Q: What does HSE06 give for scacchite (manganese chloride)?
A: The calculated E_g is 5.28 eV.

Q: What does HSEsol give for α-tin(II) sulfide (space group Pnma, no. 62)?
A: The calculated E_g is 1.05 eV.
Measurements on it find a band gap of 1.08 eV (orthorhombic, single crystal, 300 K, indirect, optical absorption).

Task: estimate the r2SCANh result for NiSO4 (space group Cmcm).
Answer: calculated E_g 4.42 eV

Q: What does PBE0 give for Tl4Ta2S11 (space group P-1) (on the r2SCAN+rVV10 structure)?
A: The calculated E_g is 2.82 eV.